GGA-PBE gives C15 HfFe2 [Fd-3m] an electronic DOS in a window of about ±0.4 eV centered on the Fermi energy of 0.808 states/eV per atom, a near-E_F spin polarization of -9.17 % and a maximum local spin moment of 1.875 μ_B.
GGA-PBEsol gives nickel replacing cobalt in hexagonal RhCo [#187] (under +2% of biaxial strain in the (0001) plane, 12.5% Ni) an electronic DOS in a window of about ±0.4 eV centered on the Fermi energy of 1.244 states/eV per atom, a near-E_F spin polarization of -11.04 %, a total spin moment m_s of the cell of 18.7 μ_B and a maximum local spin moment of 1.967 μ_B.
GGA-PBEsol predicts that rhombohedral HfNb3O8 [#166] has an electronic DOS in a window of about ±0.4 eV centered on the Fermi energy of 0.559 states/eV per atom.
GGA-PBEsol predicts that W substituting for Zr in ZrTiN2 [R-3m] (12.5% W) has an electronic DOS in a window of about ±0.4 eV centered on the Fermi energy of 0.370 states/eV per atom.
GGA-PBEsol gives hydrogen replacing nitrogen (site 4 of 4) in orthorhombic Ti3Mo5N8 [#25] (6.25% H) an electronic DOS in a window of about ±0.4 eV centered on the Fermi energy of 0.368 states/eV per atom.
DFT-LDA gives a neutral selenium-site vacancy (site 2 of 3) in trigonal ordered PtS0.5Se1.5 [#156] (24-atom cell) an electronic DOS in a window of about ±0.4 eV centered on the Fermi energy of 0.282 states/eV per atom.
GGA-PBEsol gives tetragonal MoB [#141] an electronic DOS in a window of about ±0.4 eV centered on the Fermi energy of 0.363 states/eV per atom.
r²SCAN predicts that orthorhombic TaTi3Si4 [#47] has an electronic DOS in a window of about ±0.4 eV centered on the Fermi energy of 0.538 states/eV per atom.
GGA-PBEsol gives antimony replacing bismuth in anti-ThCr2Si2-type La2BiO2 (1 in 5) an electronic DOS in a window of about ±0.4 eV centered on the Fermi energy of 0.165 states/eV per atom.
r²SCAN gives monoclinic W4As4IBr3 [#6] an electronic DOS in a window of about ±0.4 eV centered on the Fermi energy of 0.403 states/eV per atom.
GGA-PBEsol predicts that germanium replacing gallium in hexagonal Hf5Ga3 [#193] (8.33% Ge) has an electronic DOS in a window of about ±0.4 eV centered on the Fermi energy of 0.676 states/eV per atom.
WC gives a neutral O interstitial in ε-Ti2N [P42/mnm] (24-atom cell) an electronic DOS in a window of about ±0.4 eV centered on the Fermi energy of 0.526 states/eV per atom.
GGA-PBEsol predicts that MnCoNi6 [P4/mmm] has an electronic DOS in a window of about ±0.4 eV centered on the Fermi energy of 1.153 states/eV per atom, a near-E_F spin polarization of -47.54 % and a maximum local spin moment of 3.159 μ_B.
GGA-PBEsol gives tantalum replacing hafnium in rock-salt HfN (1 in 16) (remark: doubtful) an electronic DOS in a window of about ±0.4 eV centered on the Fermi energy of 0.278 states/eV per atom.
r²SCAN predicts that a neutral Al vacancy (site 2 of 2) in Ga4Al2N5P [P3m1] (36-atom cell) has an electronic DOS in a window of about ±0.4 eV centered on the Fermi energy of 0.143 states/eV per atom.
GGA-PBE predicts that aluminum replacing germanium in orthorhombic TiTaSiGe [#25] (25% Al) has an electronic DOS in a window of about ±0.4 eV centered on the Fermi energy of 0.509 states/eV per atom.